Formula  Symmetry  System  Method  Mean outward shift of the defect site's first shell of neighbours [Å]  Largest shift of a host atom [Å]
ZnTiNb2O8  P2, monoclinic  V_O^{0} defect (site 2 of 4), supercell of 24 atoms  r2SCAN  0.213  0.244
Sc3Ga3Al2N8  P-4, tetragonal  Ga_Sc^{0} defect (site 2 of 2), supercell of 32 atoms  r2SCAN  -0.087  0.093
SrAuSbSe3  P21/m, monoclinic  V_Au^{0} defect, supercell of 24 atoms  r2SCAN  -0.337  0.578
TiPd8  I4/mmm  neutral Pd vacancy (next to 10 Pd and 2 Ti), 27-atom cell  r2SCAN  -0.043  0.103
Ag3Cu  P4/mmm, tetragonal  V_Cu^{0} defect, supercell of 32 atoms  r2SCAN  -0.033  0.060
Ti2MoCo9  R3m, rhombohedral  V_Co^{0} defect (site 1 of 3), supercell of 36 atoms  r2SCAN  -0.021  0.134
Zr2PbO2  I4/mmm, tetragonal  V_Pb^{0} defect, supercell of 25 atoms  r2SCAN  -0.046  0.147
BaSO4  Pnma  neutral S vacancy, 48-atom cell  r2SCAN  -0.208  0.265
Au2Ag7InSn2  P3m1, trigonal  V_Au^{0} defect (next to 6 Ag and 6 Au), supercell of 48 atoms  r2SCAN  -0.053  0.170
Pd9Ag2Sn  P4/mmm, tetragonal  V_Pd^{0} defect (site 3 of 4), supercell of 24 atoms  r2SCAN  -0.022  0.041
Al6PAs3Sb2  P3m1  neutral P vacancy, 48-atom cell  r2SCAN  -0.352  1.118
CaC6  P63/mmc, hexagonal  V_C^{0} defect, supercell of 42 atoms  r2SCAN  0.076  0.914
Cd5Hg3Se6Te2  P1, triclinic  V_Se^{0} defect (site 1 of 6), supercell of 32 atoms  r2SCAN  -0.095  1.696
Zr2RuGa3  P63/mmc  neutral Ru vacancy, 36-atom cell  r2SCAN  -0.072  0.079
Ir3B2  Fdd2, orthorhombic  Ir_B^{0} defect, supercell of 30 atoms  r2SCAN  0.227  0.484
TaIrRh  P63/mmc  neutral Ir-on-Ta antisite, 36-atom cell  r2SCAN  0.005  0.064
NbFe4Pd  F-43m, cubic  V_Fe^{0} defect, supercell of 24 atoms  r2SCAN  -0.127  0.157
HgZn3S3Te  Cm, monoclinic  V_Hg^{0} defect, supercell of 32 atoms  r2SCAN  -0.271  0.499
IrNi3Si4  R3, rhombohedral  V_Si^{0} defect (next to 2 Ir, 5 Ni and 6 Si), supercell of 32 atoms  r2SCAN  -0.019  0.166
Ta2WMo2Si3  C2/c, monoclinic  W_Ta^{0} defect, supercell of 32 atoms  r2SCAN  -0.009  0.043
Ti2NbCN2  I4/mmm, tetragonal  V_Ti^{0} defect, supercell of 30 atoms  r2SCAN  0.092  0.158
Zn7SSe6  Imm2  neutral Se vacancy (site 3 of 3), 28-atom cell  r2SCAN  -0.315  0.675
ordered Hf0.5Ti0.5Rh3  P4/mmm, tetragonal  Rh_Ti^{0} defect, supercell of 32 atoms  r2SCAN  -0.020  0.035
IrRh  Pmmn, orthorhombic  Ir_Rh^{0} defect, supercell of 32 atoms  r2SCAN  -0.003  0.009